We ran PBE0-D3(BJ) on r2SCAN+rVV10 geometries on the reaction Si-O + CH3OH → Si-OCH3 + H-O of one molecule with one Si-O bond in a-Zn₂SiO₄ (at one 1.66 Å bond picked for a low transition state and for a low product, with the attacked Si bonded to 4 O, and the leaving O to 1 Si and 2 Zn at angles of 125° and 130° to the bond) (remark: a learned potential made the glass) and found that its theoretical gap of the cell at Γ (before the molecule comes) is 4.85 eV, its theoretical gap of the cell at Γ (with the molecule beside it, before it reacts) is 4.77 eV and its theoretical gap of the cell at Γ (in the product) is 4.91 eV.
When the reaction Si-Si + HCl → Si-Cl + H-Si of one molecule with one Si-Si bond in hydrogenated amorphous silicon, with 10% H (modelled as H12Si108) (at one 2.43 Å bond picked for a low product, with the attacked Si bonded to 4 Si, and the leaving Si to 4 Si at angles of 62°, 91° and 119° to the bond) is calculated with PBE0-D3(BJ) on r2SCAN+rVV10 geometries (remark: a learned potential made the glass; the molecule falls apart with no barrier), the theoretical gap of the cell at Γ (in the product) is 2.24 eV.
We ran PBE0-D3(BJ) on r2SCAN+rVV10 geometries on the reaction Zn-O + H2S → Zn-SH + H-O of one molecule with one Zn-O bond in a-InGaZnO₄ (for one 2.01 Å bond taken as typical, with O (coordinated to 2 Zn and 2 In, at 107°, 118° and 127° to the bond) displaced from the attacked Zn (4-fold coordinated by O)) (remark: a learned potential made the glass; the molecule falls apart with no barrier) and found that its theoretical gap of the cell at Γ (in the product) is 3.18 eV.
We ran r2SCAN+rVV10 on the reaction Si-Si + NH3 → Si-NH2 + H-Si of one molecule with one Si-Si bond in glassy SiO_x at x = 1.75 (Si₄₀O₇₀ structural model) (at one representative 2.31 Å bond, attacked Si coordinated to 3 O and 1 Si, leaving Si coordinated to 3 O and 1 Si at 104°, 112° and 113° to that bond) (remark: the glass is a bond-switching model) and found that its theoretical gap of the cell at Γ (before the molecule comes) is 4.66 eV, its theoretical gap of the cell at Γ (with the molecule beside it, before it reacts) is 4.71 eV, its theoretical gap of the cell at Γ (at the transition state) is 3.63 eV and its theoretical gap of the cell at Γ (in the product) is 4.65 eV.